{"formula": "Ni3PtGeSi3", "sg": "Pm", "xc": "DFT-PBEsol", "smallest first-neighbour distance of germanium [Å]": 2.359, "largest Ge–ligand distance in the first coordination shell [Å]": 2.572}
{"formula": "In2GeHfO7", "sg": "Cm", "xc": "DFT-PBEsol", "smallest first-neighbour distance of germanium [Å]": 1.729, "largest Ge–ligand distance in the first coordination shell [Å]": 1.791}
{"formula": "Mg2CdGe3O6", "sg": "Cm", "xc": "DFT-PBEsol", "smallest first-neighbour distance of germanium [Å]": 1.910, "largest Ge–ligand distance in the first coordination shell [Å]": 2.204}
{"formula": "GeSi2C2Sn", "sg": "Cm", "xc": "DFT-r2SCAN", "smallest first-neighbour distance of germanium [Å]": 2.301, "largest Ge–ligand distance in the first coordination shell [Å]": 2.546}
{"formula": "Ge5Si7", "sg": "Cm", "xc": "DFT-PBEsol", "smallest first-neighbour distance of germanium [Å]": 2.395, "largest Ge–ligand distance in the first coordination shell [Å]": 2.461}
{"formula": "Ni2Pt2GeSi3", "sg": "Pm", "xc": "DFT-PBEsol", "smallest first-neighbour distance of germanium [Å]": 2.347, "largest Ge–ligand distance in the first coordination shell [Å]": 2.819}
{"formula": "Ni8GeSi7", "sg": "Pm", "xc": "DFT-PBEsol", "smallest first-neighbour distance of germanium [Å]": 2.323, "largest Ge–ligand distance in the first coordination shell [Å]": 2.709}
{"formula": "Sn4Ge3", "sg": "C2/m", "xc": "DFT-PBE", "smallest first-neighbour distance of germanium [Å]": 2.867, "largest Ge–ligand distance in the first coordination shell [Å]": 3.728}
{"formula": "Sn2Si3C4Ge", "sg": "Cm", "case": "+1% biaxial strain parallel to (001)", "xc": "DFT-r2SCAN", "remark": "doubtful: the k-mesh, or the interpolation on it, may be too coarse", "smallest first-neighbour distance of germanium [Å]": 2.265, "largest Ge–ligand distance in the first coordination shell [Å]": 2.366}
{"formula": "Ge2SnSiO8", "sg": "Pm", "xc": "DFT-PBEsol", "smallest first-neighbour distance of germanium [Å]": 1.894, "largest Ge–ligand distance in the first coordination shell [Å]": 1.921}
{"formula": "Sn2Ge2S4TeSe3", "case": "two-dimensional (2D) nanosheet, both in-plane lattice constants changed by -0.8%", "xc": "DFT-PBEsol", "remark": "doubtful: the k-mesh, or the interpolation on it, may be too coarse", "smallest first-neighbour distance of germanium [Å]": 2.464}
{"formula": "NiPt3Ge2Si2", "sg": "Pm", "xc": "DFT-PBEsol", "smallest first-neighbour distance of germanium [Å]": 2.421, "largest Ge–ligand distance in the first coordination shell [Å]": 2.816}